DFT results

Sr2RuSnO6 [Fm-3m] / r²SCAN / net magnetization 0.2 μB/atom
tetragonal Sr$_2$Mg$_3$As$_2$O$_2$ [I4/mmm] / GGA-PBEsol / calculated minimum vertical band gap 1.287 eV
PbSb2O6-type CaSb$_2$O$_6$ [P$\bar{3}$1m] / r²SCAN / calculated minimum vertical band gap 3.940 eV
La2TaNbN4 [P-6m2], on the lattice of Sc2TaNbN4 / TPSS / calculated band gap 0.0 eV
orthorhombic AgBiNb$_2$O$_6$ [Pmm2] / GGA-PBE (remark: doubtful: it includes the strain energy of another functional's geometry) / ΔH$_f$ -1.8 eV/atom
tetragonal Ba$_2$Zn$_3$As$_2$O$_2$ [I4/mmm] / GGA-PBEsol / volume per atom 19 Å³/atom
trigonal FeNi [P3m1] / GGA-PBEsol / mean density of states in a window of roughly ±0.2 eV centred on E$_F$ 0.921 states/eV per atom / spin polarisation of the electronic states near the Fermi level -61.68 % / largest single-site spin moment (m$_{max}$) 2.545 Bohr magnetons [experiment: Fe0.5Ni0.5 (alloy, Fm-3m): ordered moment 2.6 μB (for Fe, neutron diffraction and magnetometry)]
tetragonal Th$_2$N$_2$Se [I4/mmm] / HSE03 / calculated band gap 2.4 eV